DFT results

Within HSE06 on r²SCAN geometries, an O atom (of a hydroxyl; neighbours Ga at 1.95 Å (which has 4 O), Ga at 2.07 Å (5 O), In at 2.53 Å (6 O); H at 0.981 Å; 0.98 Å from the defect) at interstitial H (charge -1; as a hydroxyl; nearest metals Ga at 2.5 Å, Ga at 2.5 Å, Zn at 2.6 Å, Zn at 3.0 Å and In at 3.3 Å) in amorphous-phase InGaZnO4 (remark: such values missed their lab check; a learned potential made the glass; it may ionize in a larger cell; metals trap two of the electrons, and in HSE06 such forms are almost never as stable as charge +1; includes a lasting rearrangement of the glass; the sign means little, as η is near 1) is found to have a C_Q (e²qQ/h) of ¹⁷O of 6.02 MHz and an electric field gradient asymmetry parameter of 0.90.